First-principles data

crystal  symmetry  case  method  result
cubic Mg1 S1  F-43m  -  PBEsol  calculated band gap 3.33 eV
Sr2ZrRuO6  I4/m  +2% biaxial strain in the (001) plane, other dimensions held  LDA  density of states within about 0.2 eV of the Fermi level 0.319 states/eV per atom; spin polarisation near the Fermi level -67.74 %; largest spin moment on one atom 1.389 μB